We ran r2SCAN50+SOC on SrCa2PbTe3Se [No. 6] (remark: doubtful: it includes the strain energy of another functional's geometry) and found that its mixing enthalpy with respect to P2/m SrCa2PbTe4 and P2/m SrCa2PbSe4 is 20.43 meV per atom.